{"formula": "tetragonal LuLF", "xc": "PBEsol", "elastic stiffness constant C33 [GPa]": 172, "elastic stiffness constant C44 [GPa]": 40.2, "elastic stiffness constant C66 [GPa]": 21.3}
{"formula": "niobium tin carbide MAX phase", "xc": "HSE06+D3", "formation energy from the elements [eV atom⁻¹]": -0.6}
{"formula": "MoOCl2 (molybdenum oxide dichloride)", "sg": "C2/m", "xc": "r2SCAN+rVV10", "remark": "in its own antiferromagnetic order", "magnetic moment [Bohr magnetons per atom]": 0.0}
{"formula": "Heusler Ni2HfAl", "sg": "Fm-3m", "xc": "OFR2", "volume per atom [Å³/atom]": 14}